formula; theory; remark; d_TS(C–C) of the breaking bond [Å]; abs(ν_imag) at the TS, rigid slab [cm^-1]; total net Bader charge of the adsorbed species in the TS geometry [e]; ZPE correction to the forward barrier [eV]
CCHCHCHCHCC* dissociating to CHCHCHC* + CHCC* on Al/Cu-terminated θ-CuAl₂ (101); rev-vdW-DF2; "the surface itself rearranges; the barrier may be far too high, as the path may not begin at the reactant's lowest pose"; 2.15; 365; -4.65; -0.10
C₂H₂* dissociation to 2 CH* on the Al termination of NiAl(100); rev-vdW-DF2; -; 2.55; 320; -3.01; -0.09
CHC(O)CC(CH)O* dissociation into CHC(O)CCO* and CH* on Ir(100); rev-vdW-DF2; -; 2.19; 374; -0.72; -0.07